Simulation summary

We ran r2SCAN on a Ga atom (bonded to 4 O; 3.58 Å from the defect) at an O vacancy holding one H (charge -1; as H on metal; the missing O was bonded to 1 In, 1 Ga and 2 Zn; nearest metals Ga at 1.9 Å, Zn at 2.0 Å, In at 2.2 Å, Zn at 2.7 Å and Ga at 3.5 Å) in amorphous InGaZnO4 with a low mass density of 5.53 g cm⁻³ (remark: such values missed their lab check; a learned potential made the glass; it may ionize in a larger cell; metals trap two of the electrons, and in HSE06 such forms are almost never as stable as charge +1) and found that its quadrupole interaction constant C_Q of the ⁷¹Ga nucleus is 16.1 MHz and its asymmetry ηQ of the quadrupole coupling tensor is 0.37.